crystal & symmetry & theory & remark & result \\
\hline
Mg₂Hg₃S₅ & I4̄m2 & TASK & - & E_onset (α = 10 μm⁻¹) 2.907 eV; reflectance R at λ = 589 nm 20.48 %; refractive index at 589 nm 2.623; 589 nm extinction coefficient 0.260; refractive index at 193 nm 1.851; 193 nm extinction coefficient 0.323 \\
NaTlBr₂Cl₂ & Cm & r2SCAN & - & computed Eg 2.12 eV \\
Rb2Si3Te5 & C2/m & HSE06 & doubtful: the gap is so narrow that the bands may be inverted & hole effective mass (harmonic mean over directions) 0.432 m_e \\
ErMoN₂ & R3̄m & PBEsol & not the ground state & computed Eg 0.00 eV \\